reduced-density amorphous InGaZnO<sub>4</sub> (ρ = 4.75 g cm⁻³), O atom (bonded to 2 In, 1 Ga and 1 Zn; 2.69 Å from the defect) at an O vacancy holding two H (charge +2; as one H on metal and a hydroxyl; the missing O was bonded to 2 In, 1 Ga and 1 Zn; nearest metals Ga at 1.9 Å, In at 2.2 Å, In at 2.6 Å, Zn at 2.6 Å and Zn at 3.5 Å) / HSE06 on r2SCAN geometries (remark: such values missed their lab check; a learned potential made the glass; the sign means little, as η is near 1) / ¹⁷O quadrupolar coupling constant C_Q -3.39 MHz